Simulation summary

transition-state theory on PBEsol with r2SCAN+rVV10's prefactor run on single Ag atom adsorbed at the B step edge (triangular microfacet) of Ir(111) (remark: the same calculation in r2SCAN+rVV10 missed its lab check on barriers) finished: hopping rate per path along the step edge, at its foot, at 25 °C = 27000 s⁻¹, hopping rate per path along the step edge, at its foot, at 100 °C = 1e+06 s⁻¹, hopping rate per path along the step edge, at its foot, at 250 °C = 6.2e+07 s⁻¹, hopping rate per path along the step edge, at its foot, at 400 °C = 6.1e+08 s⁻¹
DD-r2SCAN run on baddeleyite-type hafnium dioxide, V_O–Al_Hf pair, O site type: 3 × Hf at mean 2.08 Å, spin polarization 1 μB at q = +2 and 0 μB at q = +1, metastable minimum used for q = +1 (remark: such values missed their lab check) finished: effective vibrational energy ħΩ of the charge +2 state along the +2/+1 configuration coordinate = 21 meV, Franck–Condon energy EFC in final charge state +1, from the ground-state geometry of initial charge state +2 = 1.71 eV, S (q = +1, from the q = +2 geometry) = 52, effective vibrational energy ħΩ of the charge +1 state along the +2/+1 configuration coordinate = 30 meV, 0 K emission peak width (FWHM) for capture of a CBM electron by the +2 charge state = 0.50 eV
optB88-vdW//rev-vdW-DF2 run on CH2CH2I on (CH3)3CN/Mo(110) at a precoverage of 2.9 (CH3)3CN/nm², 1.75 nm² of surface per periodic cell (remark: the same calculation in rev-vdW-DF2 missed its lab check on clean surfaces; an adsorbed state may be short-lived) finished: E_form (ref. CH4(g), HI(g), H2(g)) = 0.73 eV
rev-vdW-DF2 run on bilayer of boron phosphide on MoSSe (Se-Mo-S from the bottom) in AbA Ab stacking, site order bottom to top, uppercase = anion, coherently strained layers (remark: not checked against measurements; sensitive to the choice of valence shells) finished: stacking energy relative to AbA Bc = 43.99 meV per unit cell, vdW gap d_vdW (atomic plane to atomic plane) = 3.566 angstrom